* wurtzite GaN (P63mc), Re on Ga's site, net spin 2 μB at charge +2 and 1 μB at charge +1: r2SCAN (remark: from an extrapolated curve; such barriers missed their lab check, and real ones can be far lower) classical capture barrier from the configuration-coordinate curves (electron capture at charge +2) 0.04 eV
* gas-phase dissociative ionization e⁻ + AlBr3(OMe2) → AlBr2(OMe2) + Br⁺ + 2 e⁻: CCSD(T)//ωB97X-D3(BJ) (remark: not checked against measurements) thermochemical threshold energy at 0 K 16.22 eV
* amorphous oxide of In and Ga in the atomic ratio 1:1, In atom (bonded to 6 O; 2.69 Å from the defect) at interstitial H (charge -1; as a hydroxyl; nearest metals In at 2.7 Å, In at 2.7 Å, Ga at 2.9 Å, In at 3.0 Å and In at 3.0 Å): r2SCAN (remark: such values missed their lab check, which had only other elements; a learned potential made the glass; metals trap two of the electrons, and in HSE06 such forms are almost never as stable as charge +1) quadrupole coupling C_Q of ¹¹⁵In -133 MHz, field-gradient asymmetry η 0.39
* MoCl2 adsorbed on Si-terminated Mo5Si3(110): rev-vdW-DF2 net Bader charge on the adsorbate -0.77 e, work function change on adsorption (one adsorbate per 1.01 nm²) -0.25 eV, highest harmonic wavenumber of the adsorbate 245 cm-1